With HSE06 on r2SCAN geometries, we obtain for an O atom (bonded to 1 Ga and 2 Zn; 3.76 Å from the defect) at interstitial H (charge -1; as H on metal; nearest metals Zn at 1.7 Å, Ga at 1.8 Å, Zn at 3.1 Å, Zn at 3.2 Å and Ga at 3.2 Å) in amorphous GaZnO_x (Ga/Zn = 1/1) (remark: such values missed their lab check; a learned potential made the glass; usually not the lowest form at this charge) a quadrupole coupling C_Q of ¹⁷O of 4.22 MHz.